DFT (PBEsol) gives TaFeRhZn in F-43m a lowest zone-centre optic mode frequency (negative when imaginary) of 175.0 cm⁻¹. PET-OMat-S (machine-learned potential) predicts that a Hf_{Mn} center in MnAl in Pm-3m (1 of 16 replaced) has a ΔE_sub of 1.16 eV. DFT-LDA predicts that the (010) surface of Y6C2N in C2/m (film thickness 5.3 Å) has a DOS near EF (about ±0.2 eV) of 1.339 states/eV per atom. r2SCAN meta-GGA predicts that the (11-20) surface of InAl3P2Sb2 in R3m (film thickness 8.4 Å) has an ionization potential (IP) of 5.37 eV. DFT (PBEsol) predicts that CdZn4S3Te2 in Imm2 has a formation enthalpy of -0.57 eV per atom. BEEF-vdW predicts that NbZn7Se8 in P-4m2 (two widely spaced dopants) (remark: doubtful: the moment doesn't fit the electron count, so bands are partly filled on this k-mesh) has a total spin moment per cell of 3.069 Bohr magnetons and a largest local spin magnetic moment μ_spin of 1.004 Bohr magnetons. DFT (PBEsol) predicts that the (100) surface of Nb8V2Mo in C2/m (22.6 Å film) has a γ_surf of 2.78 J/m². r2SCAN meta-GGA predicts that Ge substituting for O (site 1 of 2) in ZnTa2O6 in P42/mnm (1 in 24) has a ΔE_sub of 8.67 eV. vdW-DF gives a neutral Cu interstitial in LaY2Cu2Al7 in C2/m (36-atom cell) a DOS near EF (about ±0.4 eV) of 0.382 states/eV per atom. PET-OMat-S (machine-learned potential) predicts that the (100) surface of Zn2SnSiAs4 in I-42m (film thickness 8.5 Å) has a γ_surf of 0.67 J/m². HSE12 predicts that a substitutional vanadium impurity at the hafnium site in HfNiP in Pnma (1 of 8 replaced) has a DOS near EF (about ±0.4 eV) of 0.292 states/eV per atom. DFT-LDA predicts that Bi substituting for Fe in Fe3Ge in Pm-3m (8.33% Bi) has a DOS near EF (about ±0.4 eV) of 0.889 states/eV per atom, a spin polarization ratio near the Fermi energy of -42.48 %, a total spin moment per cell of 27.54 Bohr magnetons and a largest local spin magnetic moment μ_spin of 2.644 Bohr magnetons.